Computed values

wolframite-type NiWO<sub>4</sub>, +1% (010) biaxial strain | HSE06 hybrid DFT | photon energy at which the absorption coefficient reaches 10 μm⁻¹ 4.495 eV | reflectivity at 589 nm 16.34 % | index of refraction n for 589 nm light 2.357 | absorption index k at 589 nm 0.000 | index of refraction n for 193 nm light 2.325 | absorption index k at 193 nm 1.380